Computed values

1. 4H-SiC, platinum at the silicon position (PtSi), 4H polytype, charge +1, spin 1/2, on the hexagonal site of Si, about Cs symmetry, nucleus: Si with 4 C at 1.87 to 1.88 Å, 3.14 Å from the atom with the most spin, mean of 2 alike: DFT-HSE06 Voronoi atomic spin population ρ 0.021 electrons, spin-up minus spin-down s occupation in the atom's PAW sphere 0.002 electrons, PAW-sphere p spin population of the atom 0.002 electrons, integrated d spin density inside the atomic PAW sphere 0.006 electrons
2. Si(100)-(2×1), with one F on each dimer atom, C atom (in C2H5; bonded to 2 H and C, and to Si of the surface) of reacted AlEt3 (split into C4H10AlF (with F from the slab, on F) and C2H5 (on Si)), coverage 0.85 per nm²: r2SCAN ΔSCF on r2SCAN+rVV10 geometries (remark: its lab check passed, but had no case like this; other products may be lower) C 1s binding energy (referenced to the vacuum level of the adsorbate-free surface, calibrated to one measured line) 289.90 eV
3. gaseous Pt(CH3S)(CH3)2Cp: ωB97X-D3(BJ) permanent electric dipole moment (μ) 3.35 D
4. amorphous In-Ga-Zn oxide (In:Ga:Zn = 4:2:3), Zn atom (with a share of the trapped electrons; neighbours O at 1.86, 2.00 and 2.21 Å; nearest metal In at 2.60 Å; 1.64 Å from the defect) at an O vacancy with one H 3.7 Å away (charge -1; as H on metal; the missing O was bonded to 1 In, 1 Ga and 2 Zn; the metals nearest to the vacant site are Zn at 1.6 Å, In at 2.0 Å, In at 2.2 Å, Zn at 2.3 Å and Ga at 3.0 Å): DFT-r2SCAN (remark: not checked against measurements; a learned potential made the glass; it may ionize in a larger cell; metals trap two of the electrons, and in HSE06 such forms are almost never as stable as charge +1; without the cell's charged background, about 0.2 eV higher per unit of positive charge; with the core hole its sign may differ) initial-state Zn 1s core-level binding energy shift relative to the Zn average in the defect-free film 0.99 eV, Zn 1s binding energy shift in the initial-state approximation, relative to the same atom without the defect 0.91 eV
5. a free-standing (100) film of 6 cation layers cut from antipolar orthorhombic (Pbca) Hf0.5Zr0.5O2, indexed on a 10.0 × 5.2 × 5.1 Å cell, Hf and Zr in alternate planes, with 3 H2O taken up on each face per 27 Å² cell: HSE06 on r2SCAN+rVV10 geometries (remark: not checked against measurements; some molecules are loosely bound and turn easily; sensitive to the arrangement of H; the k-mesh can miss a band edge) E$_{vac}$ − E$_{VBM}$ averaged over both surfaces 7.34 eV, E$_{vac}$ − E$_{CBM}$ averaged over both faces 1.56 eV
6. amorphous InGaZnO_x (In/Ga/Zn molar ratio 1/4/1), O atom (bonded to 1 In and 3 Ga; 3.33 Å from the defect) at interstitial H (charge +1; as a hydroxyl; nearest metals Zn at 2.4 Å, Ga at 2.6 Å, In at 2.7 Å, Ga at 2.9 Å and Ga at 3.3 Å): LAK on r2SCAN geometries (remark: such values missed their lab check; a learned potential made the glass) nuclear quadrupole coupling constant C_Q of ¹⁷O -1.85 MHz
7. amorphous InGaZnO_x (In/Ga/Zn molar ratio 1/2/1), O atom (bonded to 1 In, 1 Ga and 2 Zn; 3.27 Å from the defect) at interstitial H (charge +1; as a hydroxyl; nearest metals Ga at 2.5 Å, Ga at 2.5 Å, Zn at 2.9 Å, In at 3.0 Å and In at 4.0 Å): HSE06 on r2SCAN geometries (remark: such values missed their lab check; a learned potential made the glass; includes a lasting rearrangement of the glass) nuclear quadrupole coupling constant C_Q of ¹⁷O 1.34 MHz
8. conversion of the adsorbates Al(CH$_3$CH(CH$_2$)CH$_3$)3Cl and RuCl(CO)$_3$ into the adsorbates Al(CH$_3$CH(CH$_2$)CH$_3$)2Cl and Ru(CH$_3$CH(CH$_2$)CH$_3$)Cl(CO)$_3$ on RuAl(110) terminated by a mixed Al–Ru layer: rev-vdW-DF2 (remark: this method missed its lab check; a much lower path may exist) activation energy relative to the separately adsorbed reactants 1.93 eV
9. HF attack on a Si(OH)$_3$-OSi(OH)$_3$ cluster representing SiO$_2$ with Si–O bond rupture in aqueous medium, 3 further explicit waters, etchant at 1 mol/L, associative path: DLPNO-CCSD(T)/CBS//B3LYP-D4 plus ωB97M-V/SMD solvation (remark: this method missed its lab check) free energy of the pre-reaction complex with respect to the isolated reactants at 25 °C 16.2 kJ mol⁻¹
10. amorphous SiO$_2$ capped with amorphous HfO$_2$, Si atom (bonded to 4 O at 1.61 to 1.67 Å; 2.6 Å from the defect's centre; 0.2 Å into the amorphous HfO2 from the interface) at interstitial H (charge +1; 0.9 Å into the amorphous SiO2 from the interface) in a stack: PBEsol ΔSCF on HSE06 geometries (remark: atoms' shifts narrowly missed their lab check; one small model of the interface; the frozen core made Si's shifts 12% too large in test molecules) E$_B$(Si 2p, with defect) − E$_B$(Si 2p, same atom without defect) 0.35 eV, initial-state Si 2p binding energy shift relative to the same atom in the defect-free structure 0.37 eV, final-state component of the Si 2p CLS vs. the same atom in the defect-free cell -0.02 eV
11. 3.0×10²¹ cm⁻³ Be-doped SiC (polytype 4H, P63mc, Si-site dopant fraction 6.25%), periodic array of neutral dopants, site beside 4 C (hexagonal), at the undoped r2SCAN lattice, site symmetry 3m, no spin-orbit coupling: TASK on r2SCAN geometries (remark: not checked against measurements; another form is close in energy, and other methods may prefer it; its carriers are neither clearly free nor bound) total magnetic moment per dopant 0.47 Bohr magnetons, site-projected magnetic moment of Be 0.03 Bohr magnetons, contribution of Be's neighbours to the magnetic moment 0.26 Bohr magnetons
12. indium zinc oxide (amorphous, 1 In per 2 Zn), Zn atom (bonded to 4 O; 3.86 Å from the defect) at an O vacancy holding one H (charge -1; as H on metal; the missing O was bonded to 4 Zn; nearest metals Zn at 1.8 Å, Zn at 1.8 Å, Zn at 2.0 Å, Zn at 2.1 Å and Zn at 2.9 Å): HSE06 on r2SCAN geometries (remark: such values missed their lab check; a learned potential made the glass; it may ionize in a larger cell; metals trap two of the electrons, and in HSE06 such forms are almost never as stable as charge +1) QCC C_Q for Zn-67 19.8 MHz
13. α-cristobalite SiO$_2$(101) slab with 4.9 single Si–OH groups per square nanometer of surface, reaction O-Mg(C5H5)* + H2O2 → O-Mg(OOH)* + CpH (co-reactant's ligand exchange; following O-H* + MgCp2 → O-Mg(C5H5)* + CpH; the grafted Mg is bonded to one O and one OH of the surface), 1.63 nm² cell: rev-vdW-DF2//r2SCAN+rVV10 (remark: not checked against measurements) pre-reaction adsorption energy (negative = energetically favorable) -0.85 eV, reaction energy from separated reactants to separated products -0.30 eV, E(adsorbed products before desorption) − E(separated reactants) -0.96 eV, energy cost of releasing the product molecule from the surface into the gas phase 0.66 eV
14. indium zinc oxide (amorphous, 2 In per 1 Zn), O atom (neighbours In at 2.09 Å (which has 5 O), In at 2.15 Å (6 O), In at 2.18 Å (5 O), In at 2.31 Å (6 O); 2.48 Å from the defect) at an O vacancy (charge +2; the missing O was bonded to 4 In; nearest metals In at 2.1 Å, In at 2.3 Å, In at 2.5 Å, In at 2.6 Å and In at 3.3 Å), 1 eV broadening, energy scale calibrated to ZnO's measured peak: LAK with a full core hole on r2SCAN geometries (remark: such values missed their lab check; a learned potential made the glass) O K-edge onset energy (σ = 0.25 Mb) 531.24 eV, centre of gravity of the oxygen K-edge X-ray absorption spectrum over 528–548 eV 538.12 eV, O K-edge XANES peak energy (peak 1 of 3) 533.3 eV, O K-edge absorption peak energy (2nd of 3 peaks) 537.2 eV, position of the 3rd of 3 oxygen K-edge X-ray absorption peaks 539.7 eV
15. the gas-phase protolysis SiHCl2OCH3 + CH3OH → SiCl2(OCH3)2 + H2: ωB97X-D3(BJ) new Si–O bond length in the first product 1.61 Å, Mayer bond index for the Si-O bond formed in the first product 1.29, Hirshfeld partial charge on the Si atom of the first product 0.46 e, length of the new H-H bond in the second product 0.76 Å, second-product Mayer bond order for the new H-H bond 1.00
16. cyclo[C(CH$_3$)(SiI$_2$)CHCHCHCH](ads) → MeCp(ads) + SiI$_2$(ads) on ZrSi$_2$(021) with Si termination (c < a < b setting): r2SCAN+rVV10//rev-vdW-DF2 (remark: not checked against measurements) energy change of the surface reaction, each species adsorbed on its own -0.82 eV
17. ZnO (P63mc) with Bi on 2.78% of the Zn sites (1.2×10²¹ cm⁻³), periodic array of neutral dopants, at the undoped r2SCAN lattice, no spin-orbit coupling: DFT-r2SCAN (remark: the same calculation in HSE06 missed its lab check) Burstein–Moss shift ΔE$_{BM}$ (undoped host, rigid bands, same electron concentration) 1.353 eV, optical effective mass of the undoped host in the rigid-band approximation at the same electron concentration 0.470 m₀, unscreened free-carrier plasma energy from rigid filling of the undoped host's conduction bands to the same electron concentration 1.86 eV
18. Rh in Fm-3m, #225, Pt randomly substituted for Rh, 5.8 per 100 lattice sites, atoms at rest, averaged over directions: PBEsol + Kubo-Greenwood (remark: the extrapolation to zero broadening is over 20% unsure; may be somewhat high, as the method gives the perfect crystal a resistivity too; spin-orbit coupling, which is left out, would probably raise it) residual resistivity ρ$_0$ 1.3 μΩ-cm, concentration-normalised residual resistivity of the defects 0.23 μΩ cm per % of sites
19. bilayer of PtSSe (S-Pt-Se from the bottom) on PtS$_2$ in AbC AcB stacking, sites lettered from the bottom, anions in capitals, strained to a common lattice: rev-vdW-DF2 (remark: not checked against measurements) VBM energy with the top-side vacuum level set to zero -5.177 eV, conduction band minimum relative to the top vacuum level -4.372 eV
20. alpha-GaN, complex of boron at the gallium position and arsenic at the nitrogen position (BGa–AsN), charge 0, Cs symmetry, local vibrational mode: the 3rd highest of 5, in a phonon gap: DFT-r2SCAN (remark: its lab check passed, but had no case like this) ω$_{harm}$ 450 cm⁻¹, harmonic wavenumber ν̃ after ¹¹B → ¹⁰B isotope substitution of the defect boron atom 455 cm⁻¹
21. TiSi in Pnma, randomly placed Si vacancies, 6.2 per 100 lattice sites, or 12% of the Si sites, begun with parallel moments, atoms at rest, averaged over directions: LDA + Kubo-Greenwood on PBEsol geometries (remark: may be somewhat high, as the method gives the perfect crystal a resistivity too; the host has few or slow carriers, so it may be off severalfold; relaxed without spin) spin-up residual resistivity (spin parallel to the initial moments) 310 μΩ-cm, spin-down residual resistivity (spin antiparallel to the initial moments) 310 μΩ-cm
22. zinc-blende GaAs in F-43m, Cl on As's site, net spin 0 μB at charge +2 and 1 μB at charge +1: DFT-r2SCAN (remark: one charge is never the lowest (negative U); one charge would lose its carrier to a band; such barriers missed their lab check, and real ones can be far lower) classical barrier for electron capture at charge state +2 (configuration-coordinate diagram) 0.09 eV
23. B-Ta$_2$O$_5$, iron at the tantalum position (FeTa), with the pure elements as reservoirs: r2SCAN with HSE06 band edges (remark: not checked against measurements) energy of defect formation with the Fermi level at the gap centre 6.74 eV, favored charge state for the Fermi level at the gap center -2 e
24. ordered ZnSe$_{0.25}$S$_{0.75}$ in P-43m, #215, cerium at the zinc position (CeZn), an ordered alloy: r2SCAN with HSE06 band edges (remark: less sure for a partly filled d or f shell; the host's gap may be too narrow; not checked against measurements) (+/0) donor level above the valence band 2.80 eV, (+/0) donor level below the conduction band 0.23 eV